First-principles data

[DFT (r2SCAN)] Cd3HgZn2Te6 (cadmium mercury zinc telluride) [P1], neutral Te monovacancy (site 6 of 6), supercell of 36 atoms: computed largest Eg near the Fermi energy = 1.419 eV, computed gap between the highest occupied and lowest unoccupied levels = 1.419 eV
[DFT (PBEsol)] Cd5ZnS3Se3 [R3], neutral Cd monovacancy (site 1 of 3), supercell of 24 atoms: computed largest Eg near the Fermi energy = 0.723 eV, computed gap between the highest occupied and lowest unoccupied levels = 0.000 eV
[hybrid DFT (HSE06)] Zr3GeO8 [I-42m], substitutional Pb impurity at the Ge site, 1 out of 4: computed largest Eg near the Fermi energy = 4.578 eV, computed gap between the highest occupied and lowest unoccupied levels = 4.578 eV
[hybrid DFT (HSE06)] CaAgF4 (calcium silver fluoride) [C2/c]: computed largest Eg near the Fermi energy = 4.554 eV, computed gap between the highest occupied and lowest unoccupied levels = 0.000 eV
[DSH] hexagonal YGaO3 [P63cm], Cd substituting for Ga, 1 in 6: computed largest Eg near the Fermi energy = 3.561 eV, computed gap between the highest occupied and lowest unoccupied levels = 2.211 eV, net spin magnetization integrated over the cell = 1 Bohr magnetons, maximum spin magnetic moment on a single atom = 0.282 Bohr magnetons
[DD-RSH-CAM] KHO [P21/c], substitutional Cs impurity at the K site, 1 out of 24 (remark: doubtful: the cells may differ in a second way, such as a distortion that only some of them made, so their differences needn't come from the stated change): computed largest Eg near the Fermi energy = 8.423 eV, computed gap between the highest occupied and lowest unoccupied levels = 8.423 eV
[hybrid DFT (HSE06)] Sn3S4Se2, sheet: computed largest Eg near the Fermi energy = 1.784 eV, computed gap between the highest occupied and lowest unoccupied levels = 1.784 eV
[r2SCAN+rVV10] In5Ga3Se6S2 [P3m1], Br substituting for Se (site 2 of 6), 4.17% Br (remark: doubtful): computed largest Eg near the Fermi energy = 0.759 eV